r2SCANh predicts that zinc blende mercury selenide (ε_biax = +2.4% in the (111) plane, all other strains zero) has a calculated direct band gap of 0.234 eV. In experiments on unstrained HgSe (F-43m), the band gap is 0.0 eV (zero-gap material).
DFT-PBE gives Cu2CdTiTe4 [I-42m] (+0.5% uniaxial strain along [110]) (remark: doubtful) a direction-averaged hole mass mh (harmonic mean) of 0.466 m₀.